Calculated properties

| formula | case | theory | remark | (+2/+1) charge-state transition level above the valence-band edge of β-Ga$_{2}$O$_{3}$ [eV] | (+1/0) charge-state transition level above the valence-band edge of β-Ga$_{2}$O$_{3}$ [eV] |
|---|---|---|---|---|---|
| oxygen vacancy near the a-SiO$_{2}$/β-Ga$_{2}$O$_{3}$(010) interface | site with 3 Ga nearest neighbours, 3.7 Å into β-Ga$_{2}$O$_{3}$ from interface 1 | HISS | one site in one model; a metastable level in HSE06; the same calculation in HSE06 missed its lab check | 4.13 | 3.58 |